Calculated properties

Within DFT (PBEsol), a sheet of Hf2TaS2Se4 (+1.5% biaxial strain in its plane) is found to have a workfunction of 5.06 eV. Within rev-vdW-DF2, an isolated sheet of niobium(IV) oxide is found to have a workfunction of 7.69 eV. An isolated sheet of ZrTiSe2Te2 (in-plane εxx = εyy = +0.75%) was studied in PW91 (remark: doubtful), where its workfunction equals 5.01 eV. Within DFT (PBEsol), an isolated sheet of NaGaSSe (remark: doubtful) is found to have a workfunction of 7.35 eV. An isolated sheet of ordered Hf0.5Zr0.5Se5 was studied in DFT (PBE), where its workfunction equals 4.89 eV. An isolated sheet of ZrSnSe4 was studied in DFT-LDA, where its workfunction equals 5.97 eV. An isolated sheet of NbSSe (in-plane εxx = εyy = +1%) was studied in DFT (r2SCAN) (remark: doubtful), where its workfunction equals 5.80 eV. Within DFT (PBEsol), a sheet of Ti4S4Te3Se is found to have a workfunction of 4.78 eV. Within DFT (PBEsol), an isolated sheet of AgBiPCl (remark: doubtful) is found to have a workfunction of 3.92 eV. A sheet of MoReS4 was studied in DFT-LDA, where its workfunction equals 4.71 eV. A sheet of Ta2PbS6 was studied in DFT (PBEsol), where its workfunction equals 5.89 eV. An isolated sheet of HfWTe2Se2 was studied in DFT (PBEsol) (remark: doubtful), where its workfunction equals 4.85 eV. Within DFT-LDA, an isolated sheet of Ge2P2Te (in-plane εxx = εyy = +1.2%) is found to have a workfunction of 5.12 eV. An isolated sheet of germanium was studied in DFT (r2SCAN) (remark: doubtful), where its workfunction equals 4.88 eV. Within vdW-DF, a sheet of VS2 (remark: doubtful) is found to have a workfunction of 5.64 eV. An isolated sheet of KGaSSe was studied in BLYP (remark: doubtful), where its workfunction equals 5.60 eV. An isolated sheet of TlInNb2S4Se4 was studied in DFT (PBE) (remark: doubtful), where its workfunction equals 5.59 eV. An isolated sheet of HfTiS2Se2 (in-plane εxx = εyy = -1.6%) was studied in DFT (PBEsol), where its workfunction equals 5.43 eV. A sheet of SnSTe was studied in DFT (PBE) (remark: doubtful), where its workfunction equals 5.73 eV. Within MS2, an isolated sheet of zirconium(IV) telluride (εxx = +1%, other strain components zero, x ∥ shortest lattice vector) is found to have a workfunction of 5.01 eV. Within DFT (r2SCAN), an isolated sheet of PbSnGeTe4 (in-plane εxx = εyy = +1.6%) (remark: doubtful) is found to have a workfunction of 5.36 eV. A sheet of V2Se3S was studied in PW91 (remark: doubtful), where its workfunction equals 5.14 eV. An isolated sheet of HfZrSe2Te2 was studied in AM05, where its workfunction equals 4.80 eV. A sheet of TiSnS4 was studied in DFT (PBE), where its workfunction equals 6.23 eV. Within r2SCAN+rVV10, an isolated sheet of PbSnSe3 (uniaxially strained in-plane by +1.2%, normal to a shortest lattice vector) (remark: doubtful) is found to have a workfunction of 6.05 eV. An isolated sheet of GaSbSTe2 was studied in DFT (PBEsol) (remark: doubtful), where its workfunction equals 4.35 eV. Within DFT (PBE), an isolated sheet of ordered Zr0.5Ti0.5Se2 is found to have a workfunction of 5.49 eV. Within DFT (PBE), an isolated sheet of VNbS4 (-1% uniaxial strain along the shortest lattice vector) is found to have a workfunction of 5.94 eV. Within hybrid DFT (HSE06), an isolated sheet of SnVS2Se2 (remark: doubtful: this k-mesh is coarse for a metal) is found to have a workfunction of 6.10 eV. An isolated sheet of Nb2CS2 (εxx = +3%, other strain components zero, x ∥ shortest lattice vector) was studied in DFT (PBEsol), where its workfunction equals 5.64 eV. An isolated sheet of VNBr was studied in RPBE (remark: doubtful), where its workfunction equals 5.45 eV. Within AM05, an isolated sheet of Zr3SnS8 is found to have a workfunction of 6.42 eV.